Q: What does revTPSS give for BrClIn2O8Sb4 (space group I4/mmm) (remark: doubtful: the cell and its end members may not have kept one structure)?
A: The energy of mixing from InSb2O4Br and InSb2O4Cl in the P4/mmm structure is 1.973 meV/atom.